formula  case  functional  remark  result
amorphous Si3N4 film surface with NH2 and NH site densities of 4.3 and 4.3 nm⁻², respectively  (tert-butyl)phosphine adsorbed, 1.16 nm² cell  r2SCAN+rVV10  one patch of a glass that a learned potential made; the slab has a lower form  change in the cell's dipole moment on adsorption (positive if its positive end points outward) 0.04 e Å; ZPE correction to the adsorption energy 0.02 eV; entropy of adsorption in the harmonic approximation at 250 °C and 1 bar -155 J/(mol K)
amorphous SiO2 with 4.1 OH per nm²  Ge2H6 adsorbed, 1.45 nm² cell  r2SCAN+rVV10  one patch of a glass that a learned potential made; the slab has a lower form  change in the cell's dipole moment on adsorption (positive if its positive end points outward) 0.00 e Å; ZPE correction to the adsorption energy 0.02 eV; entropy of adsorption in the harmonic approximation at 250 °C and 1 bar -146 J/(mol K)
bare molybdenum(110)  trichloro(propyl)silane adsorbed, 1.12 nm² cell  r2SCAN+rVV10  -  change in the cell's dipole moment on adsorption (positive if its positive end points outward) 0.53 e Å; adsorbate-induced work function shift -0.87 eV; ZPE correction to the adsorption energy -0.02 eV; entropy of adsorption in the harmonic approximation at 250 °C and 1 bar -183 J/(mol K)
bare tungsten(110)  dicarbonyl(cyclopentadienyl)(ethyl)ruthenium adsorbed, 1.13 nm² cell  r2SCAN+rVV10  -  change in the cell's dipole moment on adsorption (positive if its positive end points outward) 0.70 e Å; adsorbate-induced work function shift -1.14 eV; ZPE correction to the adsorption energy -0.09 eV; entropy of adsorption in the harmonic approximation at 250 °C and 1 bar -249 J/(mol K)
HfO2(-111) (monoclinic, chlorinated, terminal Cl 2.3/nm², bridging Cl 6.9/nm²)  bis(ethylcyclopentadienyl)ruthenium adsorbed, 1.31 nm² cell  r2SCAN+rVV10  includes the strain of a crowded layer  change in the cell's dipole moment on adsorption (positive if its positive end points outward) 0.09 e Å; ZPE correction to the adsorption energy 0.01 eV; entropy of adsorption in the harmonic approximation at 250 °C and 1 bar -182 J/(mol K)